HfZrO4 (Pc), La on Zr's site next to Sr on Hf's site, an ordered alloy, in its lowest form at each charge | HSE (remark: not checked against measurements) | ΔE^f (q = -1, EF = Ev, hydrostatic, ΔV/V0 = -1.5%) 587 meV | ΔE^f (q = -1, EF = Ev, hydrostatic, ΔV/V0 = +1.5%) -566 meV | change in defect formation energy at -2% biaxial strain in the (001) plane for charge state -1, with the Fermi level at the VBM 933 meV | change in defect formation energy at +2% biaxial strain in the (001) plane for charge state -1, with the Fermi level at the VBM -902 meV | ΔEf (q = -1, EF = E_VBM) at -1% strain under uniaxial stress along [100] 72 meV | ΔEf (q = -1, EF = E_VBM) at +1% strain under uniaxial stress along [100] -77 meV
4H-carborundum, As_Si–S_C center, lowest-energy configuration for each charge state | HSE (remark: not checked against measurements) | ΔE^f (q = +1, EF = Ev, hydrostatic, ΔV/V0 = -1.5%) 318 meV | ΔE^f (q = +1, EF = Ev, hydrostatic, ΔV/V0 = +1.5%) -311 meV | change in defect formation energy at -2% biaxial strain in the (001) plane for charge state +1, with the Fermi level at the VBM 744 meV | change in defect formation energy at +2% biaxial strain in the (001) plane for charge state +1, with the Fermi level at the VBM -574 meV | strain-induced shift in formation energy for the lowest-energy defect orientation, uniaxial stress along [100], -1% strain, q = +1, EF = E_VBM 198 meV | strain-induced shift in formation energy for the lowest-energy defect orientation, uniaxial stress along [100], +1% strain, q = +1, EF = E_VBM -97 meV
zinc-blende cadmium(II) telluride, Na_Cd–Va_Cd center, lowest-energy configuration for each charge state | HSE (remark: not checked against measurements) | ΔE^f (q = -1, EF = Ev, hydrostatic, ΔV/V0 = -1.5%) -73 meV | ΔE^f (q = -1, EF = Ev, hydrostatic, ΔV/V0 = +1.5%) 45 meV | formation energy relative to the unstrained crystal at -2% biaxial strain in the (001) plane, most stable orientation, defect charge -1, Fermi energy at the valence band edge -276 meV | formation energy relative to the unstrained crystal at +2% biaxial strain in the (001) plane, most stable orientation, defect charge -1, Fermi energy at the valence band edge -127 meV | strain-induced shift in formation energy for the lowest-energy defect orientation, uniaxial stress along [110], -1% strain, q = -1, EF = E_VBM -121 meV | strain-induced shift in formation energy for the lowest-energy defect orientation, uniaxial stress along [110], +1% strain, q = -1, EF = E_VBM -32 meV
α-aluminium oxide, Si_Al–Y_Al center, lowest-energy configuration for each charge state | HSE (remark: not checked against measurements) | ΔE^f (q = +1, EF = Ev, hydrostatic, ΔV/V0 = -1.5%) 235 meV | ΔE^f (q = +1, EF = Ev, hydrostatic, ΔV/V0 = +1.5%) -231 meV | change in defect formation energy at -2% biaxial strain in the (001) plane for charge state +1, with the Fermi level at the VBM 770 meV | change in defect formation energy at +2% biaxial strain in the (001) plane for charge state +1, with the Fermi level at the VBM -512 meV | ΔEf (q = +1, EF = E_VBM) at -1% strain under uniaxial stress along [100] 131 meV | ΔEf (q = +1, EF = E_VBM) at +1% strain under uniaxial stress along [100] -94 meV
cubic yttrium(III) oxide (Ia-3), vanadium-for-Y substitution, lowest-energy configuration for each charge state | HSE (remark: the supercell may bias an open shell's anisotropy; not checked against measurements) | ΔE^f (q = -1, EF = Ev, hydrostatic, ΔV/V0 = -1.5%) -70 meV | ΔE^f (q = -1, EF = Ev, hydrostatic, ΔV/V0 = +1.5%) 63 meV | formation energy relative to the unstrained crystal at -2% biaxial strain in the (001) plane, most stable orientation, defect charge -1, Fermi energy at the valence band edge -144 meV | formation energy relative to the unstrained crystal at +2% biaxial strain in the (001) plane, most stable orientation, defect charge -1, Fermi energy at the valence band edge 16 meV | strain-induced shift in formation energy for the lowest-energy defect orientation, uniaxial stress along [110], -1% strain, q = -1, EF = E_VBM -38 meV | strain-induced shift in formation energy for the lowest-energy defect orientation, uniaxial stress along [110], +1% strain, q = -1, EF = E_VBM -4 meV
monoclinic HfO2 (P21/c), C on O's site next to La on Hf's site, in its lowest form at each charge | HSE (remark: not checked against measurements) | ΔE^f (q = -1, EF = Ev, hydrostatic, ΔV/V0 = -1.5%) 333 meV | ΔE^f (q = -1, EF = Ev, hydrostatic, ΔV/V0 = +1.5%) -346 meV | change in defect formation energy at +2% biaxial strain in the (001) plane for charge state -1, with the Fermi level at the VBM -574 meV | ΔEf (q = -1, EF = E_VBM) at -1% strain under uniaxial stress along [100] 69 meV | ΔEf (q = -1, EF = E_VBM) at +1% strain under uniaxial stress along [100] -77 meV
3C-gallium monophosphide, O_P–Zn_Ga center, lowest-energy configuration for each charge state | HSE (remark: the pair may not be bound; not checked against measurements) | ΔE^f (q = -2, EF = Ev, hydrostatic, ΔV/V0 = -1.5%) -122 meV | ΔE^f (q = -2, EF = Ev, hydrostatic, ΔV/V0 = +1.5%) 106 meV | formation energy relative to the unstrained crystal at -2% biaxial strain in the (001) plane, most stable orientation, defect charge -2, Fermi energy at the valence band edge -564 meV | formation energy relative to the unstrained crystal at +2% biaxial strain in the (001) plane, most stable orientation, defect charge -2, Fermi energy at the valence band edge -226 meV | strain-induced shift in formation energy for the lowest-energy defect orientation, uniaxial stress along [110], -1% strain, q = -2, EF = E_VBM -211 meV | strain-induced shift in formation energy for the lowest-energy defect orientation, uniaxial stress along [110], +1% strain, q = -2, EF = E_VBM -122 meV